DFT-HSE06 gives monoclinic BaSrMgLaTe₄ (space group P2/m, #10) a ΔE_f of -1.6 eV/atom. r2SCAN+D3(BJ) predicts that triclinic C₁₈H₁₀Te₄ (space group P1̄, #2) has a ΔE_f of 0.2 eV/atom. MACE-MPA-0 (machine-learned potential) gives tetragonal Mn₂Pd₃Ni₅ (space group P4/mmm, #123) a ΔE_f of 0.0 eV/atom. DFT (LDA) predicts that orthorhombic Sr₄Pd₃Sn (space group Pmm2, #25) (remark: doubtful: it includes the strain energy of another functional's geometry) has a ΔE_f of -0.6 eV/atom. TM predicts that monoclinic ScIn₄ (space group P2₁/m, #11) (remark: doubtful: it includes the strain energy of another functional's geometry) has a ΔE_f of -0.3 eV/atom. DFT-PBEsol predicts that trigonal Au₅Ag₄Sn (space group P3m1, #156) has a ΔE_f of 0.1 eV/atom. r2SCAN+SOC predicts that tetragonal HfRh₄Zn₂Si (space group P4/mmm, #123) (remark: doubtful: it includes the strain energy of another functional's geometry) has a ΔE_f of -0.8 eV/atom. optB86b-vdW predicts that rhombohedral Sc₄Ag₂CuAl (space group R3̄m, #166) (remark: doubtful: it includes the strain energy of another functional's geometry) has a ΔE_f of -0.3 eV/atom. RPA@PBEsol predicts that L21 CrCo₂Ge (remark: doubtful: it includes the strain energy of another functional's geometry) has a ΔE_f of -0.1 eV/atom. BLYP predicts that hexagonal LaZnAl (space group P6₃mc, #186) (remark: doubtful: it includes the strain energy of another functional's geometry) has a ΔE_f of -0.5 eV/atom. DFT-PBEsol gives CrPt6Cu (space group Fm-3m) a ΔE_f of -0.2 eV/atom. MACE-MPA-0 (machine-learned potential) predicts that tetragonal Mg₅NiIn (space group P4/mmm, #123) has a ΔE_f of -0.1 eV/atom. rVV10 predicts that C10H12N4O5S (space group P1) has a ΔE_f of -0.4 eV/atom. PET-OMat-S (machine-learned potential) predicts that tetragonal Ti₂MnIr₂PdMg₂ (space group P4̄m2, #115) has a ΔE_f of -0.5 eV/atom. DFT-HSE06 predicts that AgCuZnSnSe4 (space group P1) has a ΔE_f of -0.5 eV/atom. vdW-DF-cx gives tetragonal CrInAl₂ (space group I4/mmm, #139) (remark: doubtful: it includes the strain energy of another functional's geometry) a ΔE_f of 0.1 eV/atom. DFT (LDA) predicts that monoclinic ScPb₂TaO₆ (space group P2₁/c, #14) (remark: doubtful: it includes the strain energy of another functional's geometry) has a ΔE_f of -2.7 eV/atom. PET-MAD-S 1.6 (machine-learned potential) predicts that orthorhombic La₂AuCu (space group Pmc2₁, #26) (remark: doubtful: it relaxed to a cell whose proportions differ from the given one's by over 8%) has a ΔE_f of -0.5 eV/atom. vdW-DF-cx predicts that Mg2ScAu2Ga2 (space group R-3m) (remark: doubtful: it includes the strain energy of another functional's geometry) has a ΔE_f of -0.5 eV/atom. DFT-r2SCAN predicts that rhombohedral NaDyO₂ (space group R3̄m, #166) has a ΔE_f of -3.0 eV/atom. PET-OMat-S (machine-learned potential) gives AuNiS2 (space group P63/mmc) a ΔE_f of -0.2 eV/atom. DFT-r2SCAN gives orthorhombic Ag₂ZnGeSe₃Te (space group Ama2, #40) a ΔE_f of -0.3 eV/atom. BEEF-vdW gives Gd3InO (space group Pm-3m) a ΔE_f of -1.4 eV/atom. DFT-PBEsol gives Zr5TaSi4 (space group P4/m) a ΔE_f of -0.9 eV/atom.